{"compound": "4H-silicon carbide", "space_group": "#186", "system": "Ga(Si)–F(i) center, 4H polytype, charge -1, spin 1/2, on the hexagonal site of Si, about C1 symmetry, nucleus: C with 3 Si at 1.85 to 1.87 Å and 1 Ga at 1.93 Å, 3.45 Å from the atom with the most spin", "method": "r²SCAN on HSE06 geometries", "remark": "this charge is never the stable one", "Voronoi spin population of the atom [electrons]": 0.048}
{"compound": "monoclinic hafnium dioxide", "space_group": "#14", "system": "point defect Nb(Hf), charge 0, spin 1/2, about C1 symmetry, nucleus: Hf with 7 O at 2.05 to 2.25 Å, 3.45 Å from the atom with the most spin", "method": "DFT-HSE06", "Voronoi spin population of the atom [electrons]": 0.004, "d-orbital spin population in the atom's PAW sphere [electrons]": 0.003}